Calculated properties

TiSnPt2S8 in C2/m; GFN1-xTB (tight binding) (remark: doubtful: it relaxed to a cell whose proportions differ from the given one's by over 8%); cell volume per atom 19.0 Å³ per atom
Ga6BSb7 in R3m; GGA-PBE; density 5.369 g cm⁻³; mean nearest-neighbor separation 2.600 Å; unit-cell edge length a 4.306 Å; length of lattice vector c 74.06 Å; mean bond length between the B site and its 4 nearest neighbours 2.506 Å
cubic perovskite lanthanum cobaltite, at a pressure of 6 GPa; GGA-PBEsol; density of states within about 0.2 eV of the Fermi energy 0.799 states/eV per atom; spin polarization around the Fermi energy -78.50 %; largest local spin magnetic moment μ_spin 1.201 μB
hafnium ruthenium nickel silicide HfRuNiSi2 in I-4m2; RPBE (remark: doubtful: it includes the strain energy of another functional's geometry); ΔE_f -0.67 eV per atom
molybdenum vanadium sulfide MoVS4, nanosheet, ε_yy = +2%, other strain components zero, y in-plane and ⊥ shortest lattice vector; r²SCAN; density of states within about 0.2 eV of the Fermi energy 0.445 states/eV per atom; energy relative to the unstrained structure 4.091 meV atom⁻¹; in-plane uniaxial stress (+ tensile, − compressive) 2.294 N/m
AlGaNP in P3m1, uniaxial [11-20] strain of -1%; GGA-PBEsol (remark: without LO-TO splitting); highest phonon wavenumber at q = 0 (without LO–TO splitting) 665 1/cm
Ti2HfCN2 in P3m1; PET-OMAD-S (machine-learned potential); ΔE_f -1.63 eV per atom
niobium tungsten oxide NbW3O8 in Cm; MACE-MPA-0 (machine-learned potential) (remark: without LO-TO splitting); highest phonon wavenumber at q = 0 (without LO–TO splitting) 722 1/cm